{"formula": "NiRu(110)", "sg": "P4/mmm", "case": "thickness t = 10.9 Å", "xc": "r²SCAN", "remark": "doubtful: it includes the strain energy of another functional's geometry", "surface energy [J/m^2]": 2.85}
{"formula": "AlGaAs2", "sg": "Cm", "case": "(010) surface, 9.9 Å film", "xc": "PW91", "remark": "doubtful: it includes the strain energy of another functional's geometry", "surface energy [J/m^2]": 0.57}
{"formula": "BaCoNiAs2(100)", "sg": "I-4m2", "case": "thickness t = 6.1 Å", "xc": "PBEsol", "remark": "doubtful: it includes the strain energy of another functional's geometry", "surface energy [J/m^2]": 1.10}
{"formula": "MgZnO2", "sg": "C2/m", "case": "(010) surface, 4.6 Å film", "xc": "rigid-ion Morse (force field)", "surface energy [J/m^2]": 2.02}
{"formula": "PaC2(001)", "sg": "I4/mmm", "case": "thickness t = 9.1 Å", "xc": "r²SCAN+SOC", "remark": "doubtful: it includes the strain energy of another functional's geometry", "surface energy [J/m^2]": 1.65}
{"formula": "δ′-Ti2N(100)", "case": "thickness t = 10.3 Å", "xc": "PBEsol", "surface energy [J/m^2]": 2.12}
{"formula": "Y2O2Te(100)", "sg": "I4/mmm", "case": "thickness t = 3.9 Å", "xc": "PBEsol", "surface energy [J/m^2]": 0.95}
{"formula": "wurtzite GaAs(10-10)", "case": "thickness t = 14.1 Å", "xc": "PBE+D3", "remark": "doubtful: it includes the strain energy of another functional's geometry", "surface energy [J/m^2]": 0.66, "lab value": "GaAs (F-43m): surface energy 0.76 J/m² ((110) face, fracture surface energy)"}